Calculated properties

1. PtZr2S6 (space group P-31m), +2% (0001) biaxial strain, out-of-plane dimension fixed: M06-2X calculated electronic band gap 4.38 eV
2. BaAs2F8 (space group C2/m): HSE06+D3 calculated electronic band gap 6.19 eV
3. SrTa4O11 (space group P6322): DFT-HSE06 calculated electronic band gap 5.02 eV
4. Cs2PbCl2At2 (space group I4/mmm): DFT (LDA) calculated electronic band gap 2.17 eV
5. GaAuCu2Se4 (space group I-42m): DFT-PBEsol calculated electronic band gap 0.00 eV
6. Sn4Pd (space group Ccce), +1% [100] uniaxial strain: DFT-PBEsol calculated electronic band gap 0.00 eV
7. CuNa5O2Te (space group P4/mmm), sheared by +1.2% between the [100] and [001] axes: DFT-r2SCAN (remark: doubtful: the cell may not be fully relaxed) calculated electronic band gap 1.88 eV
8. AgAsSe (space group P21/m): DFT-r2SCAN calculated electronic band gap 0.00 eV
9. Ti2ZnN (space group R-3m), +0.8% uniaxial strain along [1-100]: OFR2 calculated electronic band gap 0.00 eV
10. HfZrS2Se2 (space group Cm): DFT-HSE06 calculated electronic band gap 1.34 eV
11. Mo6Ta5Nb (space group Immm), pressure: 3 GPa: DFT-PBEsol calculated electronic band gap 0.00 eV
12. Co6NiTa2V2 (space group P3m1), -4.5% biaxial strain in the (0001) plane: HSEsol calculated electronic band gap 0.00 eV